Calculated properties

HSE06 run on gallium aluminum antimonide Ga₂Al₃Sb₅ in Imm2 finished: calculated smallest direct gap = 1.504 eV
GGA-PBEsol run on TiIrZnAl intermetallic in F4̄3m, -3% uniaxial strain along [111], other dimensions held finished: energy relative to the unstrained cell = 15.76 meV/atom, uniaxial stress, positive in tension = -11.96 GPa
HISS run on ScRhPdCd intermetallic in F4̄3m (remark: without LO-TO splitting) finished: top optical phonon = 216 cm⁻¹
PET-OMat-S (machine-learned potential) run on magnesium zinc oxide Mg₄ZnO₅ in Immm, -1% biaxial strain in the (010) plane finished: energy relative to the unstrained cell = 1.743 meV/atom, mean in-plane stress, positive in tension = -2.955 GPa
N12 run on tetragonal YC₂ in I4/mmm, -2% uniaxial strain along [110] (remark: without LO-TO splitting) finished: top optical phonon = 1709 cm⁻¹
MACE-MPA-0 (machine-learned potential) run on iron silver oxide FeAgO₄ in I4̄ finished: elastic constant C44 = 14.70 GPa, Poisson's ratio (Hill average) = 0.240, longitudinal speed of sound in a polycrystal = 3.505 km/s, transverse speed of sound in a polycrystal = 2.049 km/s, elastic Debye temperature = 268.6 K
r2SCAN+D3(BJ)-ATM run on francium indium selenide FrInSe₂ in R3̄m finished: static permittivity = 15
HSE06 run on sodium lithium thallium iodide Na₂LiTlI₄ in Cmmm, +1% biaxial strain in the (010) plane, other dimensions held finished: calculated smallest direct gap = 4.095 eV
PET-OMat-S (machine-learned potential) run on scandium nitride Sc₂N in R3̄m finished: energy of formation = -1.3 eV per atom
HSE03 run on LaCoGa₅ intermetallic in P4/mmm finished: lowest optical phonon at the zone centre (negative if imaginary) = 61.57 cm⁻¹
HSE06 run on manganese chromium copper nitride MnCr₂CuN in P4/mmm finished: volume = 13 Å³ per atom
AM05 run on CrB-type NbB in Cmcm, -1.6% biaxial strain in the (001) plane finished: density of states within about 0.2 eV of the Fermi level = 0.225 states/eV per atom, mean Fermi velocity = 6.121 10⁵ m/s, energy relative to the unstrained cell = 11.55 meV/atom, mean in-plane stress, positive in tension = -10.48 GPa
DD-PBE0 run on SiSbH in P3m1 finished: calculated band gap = 2.0 eV
HSE06 run on magnesium zinc oxide Mg₂ZnO₃ in Cc, +2.4% biaxial strain in the (001) plane finished: calculated smallest direct gap = 3.899 eV
r2SCAN+D4 run on Rb₄AuI₂Cl in P2/m (remark: doubtful) finished: mean electron mass = 0.83 electron masses
GGA-PBEsol run on cesium bismuth fluoride CsBi₂F₇ in Cmmm, +0.75% uniaxial strain along [001] finished: energy relative to the unstrained cell = 0.445 meV/atom, uniaxial stress, positive in tension = 0.976 GPa